With DFT-PBEsol, we obtain for Y substituting for Sr in SrTi4O8 (R-3m) (1 in 4) a substitution energy of 0.0 eV.
With DFT-PBEsol, we obtain for the (100) surface of TaFePt2 (I4/mmm) (3.8 Å film) an electronic density of states near the Fermi level (within about 0.2 eV) of 0.982 states/eV per atom and a largest single-site spin moment (m_max) of 2.525 μB.
Calculations on a neutral Al-site vacancy (next to 6 Al, 4 Ni and 4 Pt) in Pt3Ni2CuAl6 (Cmmm) (24 atoms per supercell) with DFT-r2SCAN yield a maximum change in position of a host atom of 0.113 Å.
Calculations on Ta2Rh2In (I4/mmm) with DFT-r2SCAN yield a lattice parameter a of 3.136 Å, a cell parameter along the c axis of 17.16 Å, a crystal density of 13.43 g/cc, a mean nearest-neighbor separation of 2.717 Å and a shortest interatomic contact of 2.669 Å.
Calculations on a Bi-for-Te substitution (next to 3 Mo) in WMo3S2Te6 (Imm2) (1 of 12 replaced) with mBEEF yield a theoretical maximum bandgap in the neighbourhood of the Fermi energy of 0.633 eV and a theoretical energy of the lowest unoccupied state relative to the highest occupied state of 0.000 eV.
Calculations on Sr3Pt (P6322) with vdW-DF3-opt1 yield a theoretical electronic band gap of 0.0 eV.
Calculations on a (010) film of Co5Pt6Cu (~11 Å thick ({110} of the parent tetragonal lattice), outermost Co replaced by Ir) with DFT-PBEsol yield an electronic density of states near the Fermi level (within about 0.2 eV) of 1.269 states/eV per atom, a spin polarization P close to the Fermi level of -11.78 % and a largest single-site spin moment (m_max) of 1.886 μB.
Calculations on neutral interstitial H in Be2La2O5 (C2/c) (36 atoms per supercell) with DFT-HSE06 yield a maximum change in position of a host atom of 0.252 Å.
Calculations on the (110) surface plane of TaCoCuAl (F-43m) (10.5 Å thin film) with OFR2 (remark: doubtful: it includes the strain energy of another functional's geometry) yield a surface formation energy of 2.3 J/m^2.
Calculations on Sr3PdAl3Ge2 (P-62m) with DFT-HSE06 yield a θD^el of 326.0 K.
Calculations on Ge substituting for As (9-fold site) in CaRh6As4 (P-6m2) (1 in 12) with MACE-MPA-0 (machine-learned potential) yield a substitution energy of -0.3 eV.
Calculations on P substituting for S in Ti3S (Cmcm) (1 in 6) with N12 yield an electronic density of states near the Fermi level (within about 0.4 eV) of 0.932 states/eV per atom.